Task: estimate the PBEsol result for La4FeCuO8 [Cmmm] (+0.8% biaxial strain in the (010) plane).
Answer: longest Fe bond length in the first coordination shell 1.890 angstrom and out-of-plane strain ε⊥ for the (010) orientation -0.576 %

Task: estimate the PBEsol result for Fe2CoPd intermetallic [Cmmm] ((010) biaxial strain, ε = -1%).
Answer: longest Fe bond length in the first coordination shell 2.736 angstrom and out-of-plane strain ε⊥ for the (010) orientation 1.664 %